Computed values

Task: estimate the DFT-r2SCAN result for the recoil ejection of NH from the surface of (10-10) surface of GaN with one F bonded to each surface Ga and one H bonded to each surface N (kick along the outward normal to the group NH as a whole, which has 3 N-Ga bonds to the surface and whose N lies 1.60 Å below the highest atom, 0.99 nm² cell at 0 K).
Answer: pre-kick mean N-Ga bond length to the surface 1.94 Å, intragroup N-H bond length before the kick 1.03 Å, net Bader (AIM) charge on the group in the pre-recoil state -1.02 e, q(N) of the kicked atom (Bader partitioning, before recoil) -1.52 e and mean partial charge from Bader analysis on the gallium attached to it before momentum transfer 1.67 e